{"formula": "decomposition of surface-bound CH2OH to surface-bound HCHO and hydrogen adatom on Ir(100)", "xc": "rev-vdW-DF2", "r(O···H) of the scissile bond in the transition structure [Å]": 1.39, "modulus of the imaginary harmonic frequency of the transition structure on a rigid slab [cm-1]": 1155, "net QTAIM charge on the adsorbate in the transition state [e]": -0.20, "zero-point energy correction to the forward activation energy [eV]": -0.20}